DFT results

At the optB88-vdW//rev-vdW-DF2 level, H2O2(ads) → OOH(ads) + H(ads) on Mo(110) at a C6H6 precoverage of 1.7 nm⁻² (1.75 nm² surface supercell) (remark: the same calculation in rev-vdW-DF2 missed its lab check on clean surfaces' barriers; only an estimate, as no saddle converged; a reactant or product has no intact minimum) shows a transition-state energy relative to the gas-phase reactant of -0.68 eV.
At the DFT-r2SCAN level, the H–O complex (H_{i}–O_{As}) in aluminum arsenide (charge +2, Cs symmetry, local vibrational mode: the 7th highest of 7, in a phonon gap) (remark: its lab check passed, but had no case like this) shows a harmonic ¹⁶O → ¹⁸O isotope shift for the defect O atom of -1.7 1/cm.
According to DFT-HSE06, Sn on Si's site next to Zr on Si's site in alpha-quartz SiO2 (P3221) (charge +1, spin 1/2, about C1 symmetry, nucleus: Sn with 4 O at 1.90 to 2.01 Å, part of the defect, 2.01 Å from the atom with the most spin) has a Voronoi spin population of the atom of -0.008 electrons, a site-projected net spin of s character (PAW sphere) of -0.009 electrons, a spin-up minus spin-down p occupation in the atom's PAW sphere of -0.014 electrons, an atomic d spin population ρ_d (PAW sphere) of 0.008 electrons and a f-projected spin magnetization within the atom's PAW sphere of 0.004 electrons.
According to DFT-HSE06, Mo in an interstitial position in cubic boron arsenide (#216) (charge state q = 0) (remark: from a small supercell, whose images affect the defect strongly) has a diagonal element of the isotropic on-site force-constant matrix of Mo of 28.0 eV/Å².
According to DFT-HSE06, the Y–N complex (Y_{Hf}–N_{O}) in tetragonal hafnium silicate (#141) (charge 0, spin 1, about Cs symmetry, nucleus: O with 1 Si at 1.60 Å and 2 Hf at 2.12 to 2.27 Å, 2.7 Å from the atom with the most spin, mean of 2 alike) has a principal component of A(¹⁷O) with the smallest absolute value of 0.83 MHz, a ¹⁷O principal hyperfine coupling constant (middle by magnitude) of 1.27 MHz, a ¹⁷O HFC principal value A_ii (greatest in magnitude) of -7.85 MHz and an A_iso^core(¹⁷O) of 2.38 MHz.
At the PBE0-D3(BJ) on r2SCAN+rVV10 geometries level, one He atom in non-crystalline TiSi2O6 (at one cell's bottleneck, in a ring of 1 Ti, 7 Si and 8 O atoms, centred 1.73 Å from the nearest atom of the undisturbed glass, closest contact He to O 2.40 Å) (remark: not checked against measurements; a learned potential made the glass) shows an activation energy of permeability (peak of the lowest-barrier path across the glass, gas-phase reference) of 0.24 eV and a diffusion barrier (highest point on the lowest-barrier path through the glass, relative to the lowest-energy site) of 0.29 eV.
At the RPBE on r2SCAN geometries level, a Ni dopant on a Nb site in hexagonal niobium disilicide (#180) (remark: not checked against measurements) shows a heat of solution of nickel (references: bulk Ni and bulk Nb) of 2.25 eV.
At the r2SCAN on r2SCAN+rVV10 geometries level, the adsorbed product of the step N-SiCl3* + N2H4 → N-SiCl2(NHNH2)* + HCl (earlier: SiCl4 binds at N-H and loses Cl as HCl) on (0001) face of beta-Si3N4 bearing 6.0 NH2 and 6.0 NH species per square nanometre (surface coverage 0.67 nm⁻²) (remark: the product may have lower forms) shows a change in the vacuum energy level from the adsorbate-free to the adsorbate-covered surface of 0.26 eV.